Calculated properties

formula, space group, case, functional, remark, result
K3TaO8, I-42m, -, HSE06@PBE, -, theoretical energy gap 5.61 eV
PbO, -, "isolated sheet, +2% uniaxial strain along a shortest lattice vector, other dimensions held", PBE+D3(BJ), -, theoretical energy gap 2.74 eV
Ge5HfN8, I-4, -, HSE06@PBE, -, theoretical min. direct gap 2.763 eV
Ga2PAs, Cm, +1.5% uniaxial strain along [100], PBEsol, -, longest P–X distance (X = first-shell neighbor) 2.400 Å; mean lateral strain ε_lat -0.353 %
YGe2SbSe5, P3m1, -, rev-vdW-DF2, -, theoretical min. direct gap 0.704 eV
zinc-blende SiGe, -, +1.2% biaxial strain in the (110) plane, GFN1-xTB (tight binding), -, total energy per atom referenced to zero strain 3.056 meV atom⁻¹; mean in-plane stress (negative in compression) 1.728 GPa
TiMoN2, P-6m2, -, PBE, -, electronic density of states near the Fermi level (within about 0.2 eV) 0.484 states/eV per atom
SnCdS2, P4/mmm, -, PBEsol, -, E_f -0.48 eV/atom
zinc-blende AlP, -, "+1.6% biaxial strain in the (111) plane, other dimensions held", WC, -, hole effective mass (harmonic mean over directions) 0.335 m₀
Al3B2P3Sb2, R3m, at 4 GPa, PBE, -, a-axis lattice constant 3.730 Å; cell parameter along the c axis 47.60 Å; crystallographic density Dx 3.813 g/cm³; average nearest-neighbour interatomic distance 2.244 Å
Sr2Co2O5, P4/mmm, -, rVV10, -, magnetic moment per atom 0.56 μB/atom
SiO2, P41212, at 5 GPa, PBEsol, doubtful: it includes the strain energy of another functional's geometry, enthalpy difference with respect to the P6222 structure -25.46 meV atom⁻¹
Co2Mn2O7, Fdd2, -, PBE+U, -, maximum atom-resolved spin moment 2.690 μ_B
LiNbCl6, -, isolated sheet, r2SCAN, -, electron affinity (EA) 5.33 eV
Ti3V2C2N3, R3m, -, PW91, -, electronic density of states near the Fermi level (within about 0.2 eV) 0.439 states/eV per atom
ScInN2, R-3m, -, AM05, -, lowest Γ-point phonon frequency excluding acoustic modes (imaginary reported as negative) 136.5 cm⁻¹
Mo4Ag, I4/mmm, -, SevenNet-l3i5 (machine-learned potential), -, mean atomic volume 17.2 Å³ per atom
Hf5Co4Ni, P4/mmm, +3% biaxial strain in the (001) plane, LDA, -, magnetic moment per atom 0.00 μB/atom
Ba3Sn2, P43212, -, r2SCAN, -, a-axis lattice constant 6.666 Å; cell parameter along the c axis 18.06 Å; crystallographic density Dx 5.375 g/cm³; average nearest-neighbour interatomic distance 3.336 Å; d_min(Sn–first shell) 2.974 Å; longest Sn–X distance (X = first-shell neighbor) 2.974 Å
pseudocubic CdIn2Se4, -, +4.5% shear strain between [110] and [001], LDA, -, total energy per atom referenced to zero strain 4.122 meV atom⁻¹; τ 1.089 GPa
TaNbSb2, Imm2, -0.8% biaxial strain in the (100) plane, r2SCAN, -, theoretical energy gap 0.00 eV
MoRhIr2, P3m1, -, PBE, -, electronic density of states near the Fermi level (within about 0.2 eV) 0.910 states/eV per atom; mean Fermi speed 4.446 10⁵ m/s
α-SnO, P4/nmm, -2% biaxial strain in the (001) plane, vdW-DF, doubtful: it relaxed to a cell whose proportions differ from the given one's by over 8%, total energy per atom referenced to zero strain 6.904 meV atom⁻¹; mean in-plane stress (negative in compression) -2.716 GPa
Au, Im-3m, -, LDA, -, electronic density of states near the Fermi level (within about 0.2 eV) 0.268 states/eV per atom; mean Fermi speed 14.60 10⁵ m/s; elastic stiffness c11 208.0 GPa; elastic stiffness c12 210.4 GPa; elastic stiffness c44 103.9 GPa